Computed values

Crystal & Symmetry & Theory & Lattice constant a [Å] & Lattice constant c [Å] \\
\hline
tetragonal Mo5NbW2 & I4/mmm, No. 139 & r2SCAN & 6.343 & 6.341 \\